{"formula": "3C-SiC", "sg": "F-43m", "case": "In replacing Si, 1×10²⁰ cm⁻³ of defects in the -1 charge state, neglecting phonon-carrier scattering", "xc": "HSE06 (partly with r2SCAN force constants) + T-matrix and Boltzmann transport", "remark": "the same calculation in r2SCAN missed its lab check on dopants that give free carriers; the defect's scattering is probably a little low; may not be converged in the phonon mesh; from a small supercell, whose images affect the defect strongly", "lattice thermal conductivity at 300 K (with only the defect's force-constant change) [W/(m K)]": 376}